crystal & symmetry & case & functional & remark & result \\
\hline
Ti2Te & No. 194 & - & r²SCAN & - & lattice parameter a 3.419 Å; lattice parameter c 11.96 Å; crystallographic density Dx 6.126 g/cm^3; average nearest-neighbor distance ⟨dNN⟩ 2.783 Å \\
W2Zr3C5 & R-3m & - & AM05 & - & D(E) averaged from about 0.2 eV below to about 0.2 eV above EF 0.270 states/eV per atom \\
Ga2Al4P3As3 & Pm & -1.5% biaxial strain in the (001) plane & r²SCAN & - & volume per atom 21 Å^3/atom \\
Pt4NiAl2Co3 & No. 38 & - & GGA-PBEsol & - & magnetization M 0.5 μB/atom \\
sodium trichloride (NaCl3) & No. 166 & +0.5% uniaxial strain along [1-100] & MS1 & doubtful: the cells may differ in a second way, such as a distortion that only some of them made, so their differences needn't come from the stated change & volume per atom 30 Å^3/atom \\
In3Al3P4As2 & No. 156 & - & MVS & - & calculated lowest direct bandgap 2.263 eV \\
antiferroelectric lead zirconate & - & +3% biaxial strain in the (001) plane & r²SCAN & - & CBM effective mass 0.39 mₑ \\
PuAsTe & P4/nmm & - & SevenNet-l3i5 (machine-learned potential) & doubtful: it relaxed to a cell whose proportions differ from the given one's by over 8% & lowest Γ-point phonon frequency excluding acoustic modes (imaginary reported as negative) 31.89 cm^-1 \\
TaVSe4 & No. 10 & - & r²SCAN+D3(BJ) & - & volume per atom 22 Å^3/atom \\
W2Nb2C3 & No. 12 & - & SCAN & - & calculated VBM–CBM gap 0.0 eV \\
Zr5NbC2As2 & No. 38 & - & PET-OMat-S (machine-learned potential) & - & lowest Γ-point phonon frequency excluding acoustic modes (imaginary reported as negative) 108.8 cm^-1 \\
Rb4CuAu3O8 & No. 8 & - & PBEsol+DMFT & - & largest screened d-shell local moment in the paramagnetic phase 0.058 μ_B; maximum instantaneous local moment of a d shell 0.827 μ_B \\